DFT results

Y4Zn2Al [R-3m] | r²SCAN+SOC | N(E) within ~0.2 eV of E_F 0.976 states/eV per atom